Simulation summary

Q: What does DFT-r2SCAN give for orthorhombic Ir2GdB2 (Fddd)?
A: The logarithmic volume derivative of the magnetic moment is -0.04 and the inverse volume compressibility is 207 GPa.